Calculated properties

## 5-layer stack of WSe2 in AbA BcB CbC AcA CaC stacking, atomic planes listed from the bottom, A/B/C for anions and a/b/c for cations
rev-vdW-DF2 with spin-orbit coupling results
remark: not checked against measurements
change in average atomic-site electrostatic potential from layer 1 to layer 2 (numbered from the bottom up): -41.7 mV
change in average atomic-site electrostatic potential from layer 2 to layer 3 (numbered from the bottom up): 0.0 mV
change in average atomic-site electrostatic potential from layer 3 to layer 4 (numbered from the bottom up): 50.9 mV
change in average atomic-site electrostatic potential from layer 4 to layer 5 (numbered from the bottom up): -8.8 mV

## the reaction RuCp2* → Ru(cyclo[CCHCHCHCH])(Cp)* + H* on Ru(0001) precovered with 10.1 H per nm², 1.59 nm² cell
RPBE//rev-vdW-DF2 results
remark: the search may have missed a lower arrangement of the layer; the reactant is unbound in this method, so this means little
activation energy from the adsorbed reactant: 0.19 eV

## monoclinic HfO2, C on the O site adjacent to Zr on the Hf site, charge +4, at a 3-fold site of O, C1 symmetry, local vibrational mode: the 2nd highest of 3, mainly a stretch of O-C
RPBE at r²SCAN's lattice results
remark: its lab check passed, but had no case like this
harmonic frequency: 1158 cm-1

## 4H-SiC (space group P63mc), La on C's site, on the 2b site with 4 Si neighbours at a mean 1.88 Å
r²SCAN with HSE06 band edges results
remark: less sure for a partly filled d or f shell; a charge may not be stable; an unsure finite-size correction; the host's gap may be too narrow; this method missed its lab check
transition level ε(+4/+5) measured from the VBM: 0.24 eV
transition level ε(+4/+5) measured down from the CBM: 2.90 eV

## Ge(100)-(2×1), with one H on each dimer atom, inhibitor layer of (dimethylamino)trimethylsilane (bound by SiMe3(NMe2) + H* → SiC3H9* + C2H7N), 1.28 nm² cell, 0.8 molecules per nm²
r²SCAN+rVV10 results
remark: this layer may not form
top of the occupied states of the slab on the absolute (vacuum) energy scale: -4.60 eV
lowest unoccupied level of the slab relative to vacuum: -3.22 eV

## cyclic surface species cyclo[CH(SiH2)CHCHCHCH] on the mixed nickel/silicon-terminated NiSi(111) face
rev-vdW-DF2 results
shortest adsorbate-to-substrate Si–Ni bond distance: 2.31 Å
shortest adsorbate-to-substrate C–Si bond distance: 1.90 Å
shortest adsorbate-to-substrate C–Ni bond distance: 2.13 Å
longest intra-adsorbate Si-H bond length: 1.51 Å
silicon–carbon bond length in the adsorbate: 1.91 Å
maximum C–C bond distance in the adsorbate: 1.54 Å

## amorphous InGaZnO4 with 6.9×10¹⁴ OH/cm², reaction O-H* + Hf(NMe2)4 → O-Hf(NMe2)3* + HNMe2 (first ligand exchange), slab model with a 1.16 nm² lateral cell
r²SCAN+rVV10 results
remark: not checked against measurements; a more strongly bound state lies off this path; one patch of a glass that a learned potential made
E_ads before reaction (negative = bound): -2.12 eV

## NH2/NH-terminated amorphous Si3N4 (4.3 NH2/nm², 4.3 NH/nm²), reaction NH2* + phenol → OPh* + NH3, 1.16 nm² of surface per supercell
rev-vdW-DF2//r²SCAN+rVV10 results
remark: r2SCAN+rVV10 missed its lab check on barriers; its edge-sharing tetrahedra may be unusually reactive; one patch of a glass that a learned potential made; the slab has a lower form
surface reaction barrier starting from the adsorbed state: 1.13 eV
ΔE_TS (vs. separated reactants): 0.12 eV